Formula  Symmetry  Case  Functional  Density of states within about 0.4 eV of the Fermi level [states/eV per atom]
Y6NiSn2  P-62m  Pb substituting for Sn, 1 in 6  LDA  1.361
La₁₄YAl  P4/mmm, no. 123  neutral lanthanum vacancy (site 3 of 5), 32-atom simulation cell  rev-vdW-DF2  1.476